Simulation summary

Mn₃P (Cmcm, #63); PBEsol; density of states within about 0.2 eV of the Fermi energy: 0.887 states/eV per atom; spin polarisation near the Fermi level: -19.89 %; maximum spin magnetic moment on a single atom: 1.771 μB
HfSc₃Zn₈ (P3m1, #156); MACE-MPA-0 (machine-learned potential); formation energy per atom: -0.30 eV atom⁻¹
Sc6Bi4SeS (C2); r2SCAN; V/N: 24.5 A^3/atom
Ba₂Si₃O₈ (P2₁, #4), +1.5% (001) biaxial strain; r2SCAN (remark: without LO-TO splitting); highest phonon wavenumber at q = 0 (without LO–TO splitting): 1159 1/cm
TaW₂B₄ (Immm, #71), [100], [010] shear strain component = +1.12%; r2SCAN; mean nearest-neighbour (NN) spacing: 2.045 Å; shortest B–neighbor distance in the first coordination shell: 1.824 Å; longest B bond length in the first coordination shell: 1.824 Å
BaNaBiTe₃ (P2₁/m, #11); r2SCAN; mean Na-site bond distance (CN = 6): 3.224 Å
Au2SnSb (P4/mmm), +1.6% uniaxial strain along [110]; LDA; density of states within about 0.2 eV of the Fermi energy: 0.455 states/eV per atom; average Fermi velocity: 11.12 10⁵ m/s
OsCl₄ (Cmmm, #65); r2SCAN+rVV10; maximum spin magnetic moment on a single atom: 1.417 μB
Li3NbS2Se2 (Cmm2), -1.6% biaxial strain in the (100) plane; PBEsol (remark: doubtful); effective mass of electrons: 1.66 m_0
Li₅Ir₆Al (Immm, #71), at the lattice parameters of Mg₅Ir₆Al; HSE06; calculated energy band gap: 0.00 eV
Mg₃GeS₂Se₂ (Cmmm, #65); PET-OMat-S (machine-learned potential); lowest ω_opt(Γ) (< 0 if imaginary): 42.96 1/cm
NbSn₂S₂Se₄ (P3m1, #156), +2.4% (0001) biaxial strain; r2SCAN+D3(BJ) (remark: doubtful); total energy per atom referenced to zero strain: 11.50 meV per atom